r2SCAN+rVV10 run on Ba2P2Se6 (space group P21/c) finished: Ba-site V_zz = -3.54 ×10²¹ V/m², Ba quadrupolar asymmetry parameter η_Q = 0.81, absolute value of the nuclear quadrupole coupling constant of barium = 20.2 MHz, position of the highest-frequency peak in the barium NQR spectrum = 11.2 MHz, P-site V_zz = 0.28 ×10²¹ V/m², P quadrupolar asymmetry parameter η_Q = 0.51
DFT (r2SCAN) run on PtTi3Te6 (space group R-3) finished: Te-site V_zz = 23.2 ×10²¹ V/m², Te quadrupolar asymmetry parameter η_Q = 0.13
r2SCAN+U+rVV10 run on C3H8CoN2O6 (space group P2_12_12_1) finished: Co-site V_zz = 10.6 ×10²¹ V/m², Co quadrupolar asymmetry parameter η_Q = 0.21, absolute value of the nuclear quadrupole coupling constant of cobalt = 108 MHz, position of the highest-frequency peak in the cobalt NQR spectrum = 22.9 MHz
DFT (r2SCAN) run on YHf2Cu4Si4 (space group Immm) finished: Y-site V_zz = 1.01 ×10²¹ V/m², Y quadrupolar asymmetry parameter η_Q = 0.52, Hf-site V_zz = 9.03 ×10²¹ V/m², Hf quadrupolar asymmetry parameter η_Q = 0.49, absolute value of the nuclear quadrupole coupling constant of hafnium = 736 MHz, position of the highest-frequency peak in the hafnium NQR spectrum = 154 MHz
r2SCAN+rVV10 run on Nb2SiTe4 (space group P2/m) finished: Nb-site V_zz = -8.28 ×10²¹ V/m², Nb quadrupolar asymmetry parameter η_Q = 0.23, absolute value of the nuclear quadrupole coupling constant of niobium = 64.1 MHz, position of the highest-frequency peak in the niobium NQR spectrum = 10.6 MHz, Si-site V_zz = -7.50 ×10²¹ V/m², Si quadrupolar asymmetry parameter η_Q = 0.67
r2SCAN+U run on chromium arsenate (space group I4_1md) finished: Cr-site V_zz = 2.58 ×10²¹ V/m², Cr quadrupolar asymmetry parameter η_Q = 0.63, absolute value of the nuclear quadrupole coupling constant of chromium = 9.35 MHz, position of the highest-frequency peak in the chromium NQR spectrum = 4.97 MHz, As-site V_zz = 10.9 ×10²¹ V/m², As quadrupolar asymmetry parameter η_Q = 0.05
DFT (r2SCAN) run on Ca3Pd7Ga2 (space group R-3m) finished: Ga-site V_zz = -9.18 ×10²¹ V/m², Ga quadrupolar asymmetry parameter η_Q = 0.00, absolute value of the nuclear quadrupole coupling constant of gallium = 38.0 MHz, position of the highest-frequency peak in the gallium NQR spectrum = 19.0 MHz
DFT (r2SCAN) run on Sc3GaO (space group C2/m) finished: Ga-site V_zz = 2.20 ×10²¹ V/m², Ga quadrupolar asymmetry parameter η_Q = 0.21, absolute value of the nuclear quadrupole coupling constant of gallium = 9.10 MHz, position of the highest-frequency peak in the gallium NQR spectrum = 4.58 MHz, O-site V_zz = 3.26 ×10²¹ V/m², O quadrupolar asymmetry parameter η_Q = 0.27
DFT (r2SCAN) run on BaRhSiN (space group P4/nmm) finished: Si-site V_zz = -5.12 ×10²¹ V/m², Si quadrupolar asymmetry parameter η_Q = 0.00, N-site V_zz = 0.11 ×10²¹ V/m², N quadrupolar asymmetry parameter η_Q = 0.00, absolute value of the nuclear quadrupole coupling constant of nitrogen = 0.054 MHz, position of the highest-frequency peak in the nitrogen NQR spectrum = 0.041 MHz
DFT (r2SCAN) run on Mg8Rh2Bi3 (space group Cmmm) finished: Rh-site V_zz = 1.76 ×10²¹ V/m², Rh quadrupolar asymmetry parameter η_Q = 0.27
DFT (r2SCAN) run on dichromium phosphide (space group Pnma) finished: P-site V_zz = -3.03 ×10²¹ V/m², P quadrupolar asymmetry parameter η_Q = 0.48
r2SCAN+rVV10 run on AlTa4Te6Se2 (space group Imm2) finished: Al-site V_zz = -0.66 ×10²¹ V/m², Al quadrupolar asymmetry parameter η_Q = 0.47, absolute value of the nuclear quadrupole coupling constant of aluminum = 2.33 MHz, position of the highest-frequency peak in the aluminum NQR spectrum = 0.671 MHz, Se-site V_zz = -2.38 ×10²¹ V/m², Se quadrupolar asymmetry parameter η_Q = 0.19
DFT (r2SCAN) run on BaAg2F8 (space group I422) finished: Ag-site V_zz = -20.7 ×10²¹ V/m², Ag quadrupolar asymmetry parameter η_Q = 0.07, Ba-site V_zz = -7.31 ×10²¹ V/m², Ba quadrupolar asymmetry parameter η_Q = 0.00, absolute value of the nuclear quadrupole coupling constant of barium = 41.7 MHz, position of the highest-frequency peak in the barium NQR spectrum = 20.9 MHz
DFT (r2SCAN) run on NiRu2Ga3 (space group P4/mmm) finished: Ni-site V_zz = -4.24 ×10²¹ V/m², Ni quadrupolar asymmetry parameter η_Q = 0.00, absolute value of the nuclear quadrupole coupling constant of nickel = 16.6 MHz, position of the highest-frequency peak in the nickel NQR spectrum = 8.30 MHz, Ru-site V_zz = 0.67 ×10²¹ V/m², Ru quadrupolar asymmetry parameter η_Q = 0.00
r2SCAN+U+rVV10 run on UVCl6 (space group C2/m) finished: V-site V_zz = -0.44 ×10²¹ V/m², V quadrupolar asymmetry parameter η_Q = 0.56, absolute value of the nuclear quadrupole coupling constant of vanadium = 0.549 MHz, position of the highest-frequency peak in the vanadium NQR spectrum = 0.114 MHz
DFT (r2SCAN) run on Ca2RhTaO6 (space group P21/c) finished: Ca-site V_zz = -2.15 ×10²¹ V/m², Ca quadrupolar asymmetry parameter η_Q = 0.19, absolute value of the nuclear quadrupole coupling constant of calcium = 2.13 MHz, position of the highest-frequency peak in the calcium NQR spectrum = 0.454 MHz, Rh-site V_zz = 1.44 ×10²¹ V/m², Rh quadrupolar asymmetry parameter η_Q = 0.75